When ScZrAsTe (space group R3m) is calculated with r2SCAN+rVV10, the net magnetization is 0.00 μ_B/atom.

We ran r2SCAN+rVV10 on KBaBi (space group P6_3/mmc) and found that its net magnetization is 0.00 μ_B/atom.

When Li6NiV2O6F3 (space group P-31m) is calculated with r2SCAN+U, the net magnetization is 0.06 μ_B/atom.

We ran DFT (r2SCAN) on Mo3Re2Si3 (space group I4/m) and found that its net magnetization is 0.00 μ_B/atom.

We ran DFT (r2SCAN) on CaBi3Ge3Sb5O24 (space group P3) and found that its net magnetization is 0.00 μ_B/atom.

We ran r2SCAN+rVV10 on cubic perovskite cesium cadmium bromide and found that its net magnetization is 0.00 μ_B/atom.

When FeCoSi4 (space group Cmce) is calculated with DFT (r2SCAN), the net magnetization is 0.17 μ_B/atom.

We ran HSEsol on wurtzite boron arsenide (space group P6_3mc) and found that its net magnetization is 0.00 μ_B/atom.

We ran r2SCAN+rVV10 on ZnIn2O2F4 (space group P4_2/mnm) and found that its net magnetization is 0.00 μ_B/atom.

We ran r2SCAN+rVV10 on LiCu2Bi9 (space group P3m1) and found that its net magnetization is 0.00 μ_B/atom.

We ran rev-vdW-DF2 on Cs6PdGe2S8 (space group P-1) and found that its net magnetization is 0.00 μ_B/atom.

When Ba5CaP3 (space group P31m) is calculated with DFT (r2SCAN), the net magnetization is 0.00 μ_B/atom.

When Li7Mg6Pd6AgSn7 (space group R3) is calculated with r2SCAN+rVV10, the net magnetization is 0.00 μ_B/atom.

We ran r2SCAN+rVV10 on Ag3SnGe3SiP6 (space group Cm) and found that its net magnetization is 0.00 μ_B/atom.

We ran r2SCAN+rVV10 on CsInSb4 (space group Pnma) and found that its net magnetization is 0.00 μ_B/atom.

When Li3MgHf8Zr4N16 (space group I4/mmm) is calculated with DFT (r2SCAN), the net magnetization is 0.00 μ_B/atom.

We ran hybrid DFT (HSE06) on Y3O2NS (space group P6_3/mmc) and found that its net magnetization is 0.00 μ_B/atom.

When Sr3V2WO9 (space group P4/mmm) is calculated with DFT (r2SCAN), the net magnetization is 0.00 μ_B/atom.

When TlAs2O6 (space group P-31m) is calculated with r2SCAN+rVV10, the net magnetization is 0.00 μ_B/atom.

We ran r2SCANh on KLiHfO3 (space group Cmcm) and found that its net magnetization is 0.00 μ_B/atom.

When NaSbSe2 (space group C2/c) is calculated with r2SCAN+rVV10, the net magnetization is 0.00 μ_B/atom.

We ran DFT (r2SCAN) on MoTc6Ge (space group P4/mmm) and found that its net magnetization is 0.00 μ_B/atom.

When Ta3Ir4Al (space group P4/mmm) is calculated with DFT (r2SCAN), the net magnetization is 0.00 μ_B/atom.

When CaSn5 (space group P-3m1) is calculated with DFT (r2SCAN), the net magnetization is 0.00 μ_B/atom.

We ran r2SCAN+U on LaCu3Ga4O12 (space group Im-3) and found that its net magnetization is 0.00 μ_B/atom.

We ran DFT (r2SCAN) on NaLaSn2(P2S6)2 (space group P1) and found that its net magnetization is 0.00 μ_B/atom.

When ordered PbHf0.25Ti0.75O3 (space group I4mm) is calculated with DFT (r2SCAN), the net magnetization is 0.00 μ_B/atom.

When Li13I17 (space group Fmm2) is calculated with r2SCAN+D4, the net magnetization is 0.00 μ_B/atom.

We ran DFT (r2SCAN) on Mg3BeS4 (space group P-43m) and found that its net magnetization is 0.00 μ_B/atom.

When TiWO4 (space group Cmcm) is calculated with r2SCAN+rVV10, the net magnetization is 0.00 μ_B/atom.

When MoTeCl3O2F3 (space group Cm) is calculated with r2SCAN+rVV10, the net magnetization is 0.00 μ_B/atom.

When LiPdH2 (space group P4/mmm) is calculated with DFT (PBEsol), the net magnetization is 0.00 μ_B/atom.